Within r2SCAN, Cs3FeO3 in P21/c is found to have a largest atomic magnetic moment of 3.53 Bohr magnetons, a Js of 0.00 T and an energy of the lowest non-ferromagnetic order relative to the ferromagnetic state of -77 meV per magnetic atom.
Within r2SCAN, a (101̄4)-oriented Sc₃MgCo₈ surface in R3m, No. 160 is found to have a γ_surf of 2.04 J/m^2.